Pt2Al3 [P-3m1], off-center C on Al's site, the 2d Al site
functional: LAK + defect scattering theory
remark: not checked against measurements
average residual resistivity per at.% over crystal directions, dilute limit: 19.2 μΩ cm per at.%

Mg segregant at the Al-terminated Rh(111)/α-Al2O3(0001) coincidence interface, substitutional at the Rh site under greatest compression, 0.75 nm² per solute, 3:1 supercell matching, rotation 30°, in-plane strain in Al2O3 of -2.2% and -2.2%
functional: r2SCAN meta-GGA
remark: not checked against measurements; an idealized interface, with no sites tried inside the Al2O3; the cell's two interfaces act on each other across the thin layer; a lower structure may exist; a lower, rearranged form isn't counted; the host has moments that may be an artifact
energy of the segregated solute minus that of the solute on a substitutional site in bulk Rh: -0.42 eV